Simulation summary

rev-vdW-DF2 gives Nb2SeTe3 (P3m1) (remark: without LO-TO splitting) a top zone-centre optical mode of 258 cm^-1.